DFT results

r2SCAN on HSE06 geometries run on ferroelectric orthorhombic HfO2, H_i-Ti_Hf pair, charge -2, spin 1/2, about C1 symmetry, nucleus: Ti with 7 O at 2.08 to 2.47 Å, part of the defect and with the most spin (remark: transition-metal guests' couplings missed their lab check; the electron may be partly the host's own; the orbital term is left out, and may be large; in a test radical the isotropic part was over 25% off the all-electron value) finished: axial component of the ⁴⁷Ti hyperfine tensor, (A∥ − a_iso)/2 = 15.8 MHz
RPBE//r2SCAN+rVV10 run on α-cristobalite SiO2(101) surface with a single-silanol density of 4.9 nm⁻², reaction O-Mn(EtCp)* + H2O + H2O → O-Mn(OH)* + EtCpH + H2O (co-reactant's ligand exchange; following O-H* + Mn(EtCp)2 → O-Mn(EtCp)* + EtCpH; the grafted Mn is bonded to one O and one OH of the surface), surface supercell of 1.63 nm² (remark: r2SCAN+rVV10 missed its lab check on barriers) finished: energy barrier measured from the adsorbed state = 0.98 eV, relative energy of the transition state (zero = separated reactants) = 0.26 eV, activation energy of the reverse reaction starting from the adsorbed products = 0.88 eV, overall activation energy, largest rise from any state to a later one, with desorption included = 0.98 eV
DD-PBE0 on HSE06 geometries run on Ge, S_Ge-B_Ge pair, at the measured lattice, charge 0, spin 1/2, about Cs symmetry, nucleus: Ge with 4 Ge at 2.44 to 2.45 Å, 6.1 Å from the atom with the most spin (remark: the isotropic part lacks core polarization) finished: ⁷³Ge Fermi contact hyperfine interaction = -12.6 MHz, b(⁷³Ge) (hyperfine tensor with A∥ = a + 2b) = -1.29 MHz
BEEF-vdW on rescaled rev-vdW-DF2 geometries run on inward transport of N at the Si-terminated C49-TiSi2(021) surface, axes a < c < b, the most weakly bound atom of an adsorbed layer of 9.8 N atoms/nm² (8 per cell), with the others left on the surface, from its most stable site on the surface to that up to 2.37 Å deep (remark: not checked against measurements; the real surface would probably be partly covered by its own adatoms; the layer reconstructs the surface, and other reconstructions may be lower; metastable, as a structure with one of the layer's atoms under the surface lies lower; a lower route may have been missed; the highest saddle may be that of a move along the surface; not the effective barrier, as the route passes a lower minimum that would trap the atom) finished: E_TS − E_IS without zero-point energy = 0.45 eV
HSE06 run on α-Al2O3, Zr_Al-Ca_Al pair, ground-state configuration in each charge state (remark: not checked against measurements) finished: (0/-1) CTL above the VBM = 6.58 eV, dε(0/-1)/dP, referenced to the VBM = 15 meV/GPa, pressure derivative of the (0/-1) level depth below the conduction-band minimum = 36 meV/GPa
HSE06-D3(BJ)//r2SCAN+rVV10 run on β-ZrF4(-111) slab, reaction Zr* + 4 F* + 4 Zn(C2H5)2(g) → Zr vacancy + Zr(C2H5)4(g) + 4 ZnF(C2H5)(g) at a top Zr atom (originally bonded to 6 F), cell area 1.80 nm² (remark: r2SCAN+rVV10 missed its lab check on which materials etch) finished: overall reaction energy, normalized per atom removed = 7.39 eV
HSE06 run on wurtzite-structure ZnO with 4.17% cation-site occupancy by zirconium and 4.17% charge-compensating metal-site vacancies, zero stress, single Zn44Zr2O48 SQS, monodomain state (remark: not checked against measurements) finished: piezoelectric tensor element e33 = 0.81 C m⁻², piezoelectric tensor element e31 = -0.52 C m⁻², piezoelectric tensor element e15 = -0.40 C m⁻², effective thin-film piezoelectric coefficient e31,f = -1.00 C m⁻²
TASK run on interstitial oxygen near the interface between amorphous ZrO2 and the underlying amorphous Al2O3, 5.3 Å deep in the amorphous ZrO2 measured from interface #1, number of Zr bonds 3 for charge +2 e and 3 for charge -2 e (remark: one site in one model; not converged with the cell's size; its depth differs with its charge; the same calculation in HSE06 missed its lab check) finished: U_eff (q = -1) = -0.02 eV